First-principles data

Nb2AgAuIn2 (Amm2) / r2SCAN+SOC (remark: doubtful: it includes the strain energy of another functional's geometry) / energy of mixing from NbAuIn and NbAgIn in the P63/mmc structure: 0.645 meV/atom